Simulation summary

clean β-Ga2O3(010), top Ga atom (originally bonded to 3 O) carrying 2 tfac (the surface has 2 H on its O atoms; tfac = trifluoroacetylacetonate), surface area of 1.37 nm² per cell by r2SCAN+rVV10 (remark: crowded by its periodic images; the surface is metastable, as it has a lower form) => atoms-in-molecules (AIM) Bader charge of Ga 2.06 e, Σq_Bader over the ligands -1.38 e, displacement of the Ga atom toward the vacuum 1.86 Å, smallest bond length linking the gallium atom to the surface 1.90 Å, remaining back-bond count of the Ga atom to the surface 2